Computed values

As measured, Pb2As2O7 (phase not stated) has a density of 6.85 g/cm³ (288 K, specific gravity 15/15 C). Pb2As2O7 (Imma, No. 74) was studied in r²SCAN, where its volumetric mass density equals 8.34 g/cc, its decomposition energy (negative if stable) equals 211 meV/atom and its atomisation energy per atom equals 4.06 eV/atom.

Fe7Pd6 (Pbam, No. 55) was studied in r²SCAN, where its E_form of the lowest-energy stoichiometric antisite pair equals 0.47 eV.

Within r²SCAN+rVV10, TlZr2Se4 (Cmcm, No. 63) is found to have a volumetric mass density of 6.72 g/cc, a decomposition energy (negative if stable) of 72 meV/atom, an atomisation energy per atom of 4.88 eV/atom and an electronic density of states at the Fermi level N(EF) of 0.36 per eV per atom.

Ca7Sn3O2 (Cmmm) was studied in r²SCAN, where its calculated energy gap equals 0.00 eV.

In2V2O7 (Fd-3m, No. 227) was studied in r²SCAN, where its modulus of rigidity equals 60 GPa and its Young's modulus (Y) equals 165 GPa.

LiPt (Cmcm, No. 63) was studied in r²SCAN, where its total magnetic moment per atom equals 0.00 μ_B/atom.

Within r²SCAN+rVV10, MgInPSe (Pmn2_1, No. 31) is found to have a volumetric mass density of 3.99 g/cc, a decomposition energy (negative if stable) of 63 meV/atom and an atomisation energy per atom of 3.52 eV/atom.

The (111) facet of Ca5YWO5NF6 (P1, No. 1) was studied in r²SCAN+rVV10, where its E_surf equals 0.84 J/m^2.

The (100) facet of Ni3V2O8 (P2_1/c, No. 14) was studied in r²SCAN, where its valence band maximum below the vacuum level equals 7.23 eV.

anti-CdI2-type Ag2F was studied in r²SCAN, where its bulk modulus B equals 96 GPa.

Within a search for hops corrected in HSE06 (with a learned potential, which alone relaxed some or all structures), LiCa3ErO5 (P2_1, No. 4) is found to have an Em (Cu_i, lowest-barrier path, HSE06) of 0.91 eV.

beta-MnS (F-43m) was studied in HSE, where its calculated energy gap equals 3.31 eV.